Computed values

- tetragonal CuAuO2 [I4_122]: r²SCAN wavelength of the reflectance dip 700 nm, reflectivity at the dip 12 %
- orthorhombic AgZn2Ga [Imm2]: r²SCAN wavelength of the reflectance dip 510 nm, reflectivity at the dip 77 %